Calculated properties

Within r²SCAN, ScAgAs₂ (space group P4/nmm) is found to have an electron occupation of the 4p subshell per arsenic atom of 3.8 and a centre of gravity of the occupied As 4p states with respect to the Fermi energy of -3.01 eV. Sc₂CuAuC (space group P4/mmm) was studied in r²SCAN, where its magnitude of the Cu quadrupole coupling constant equals 44.2 MHz, its highest zero-field quadrupole resonance frequency of the Cu nuclei equals 22.1 MHz, its principal EFG component V_zz at the C site equals 1.26 ×10²¹ V/m² and its η of the EFG at C equals 0.00. Ba₂CuUS₅ (space group Cmc2₁) was studied in r²SCAN+rVV10, where its energy above the hull (EAH) equals 7 meV atom⁻¹, its cohesive energy equals 5.15 eV/atom, its theoretical density equals 5.36 g/cm³ and its formation energy with SOC equals -1.830 eV/atom. Within HSE06, potassium tetrafluoroaurate(III) (KAuF₄) (space group I4/mcm) is found to have a computed band gap of 4.60 eV.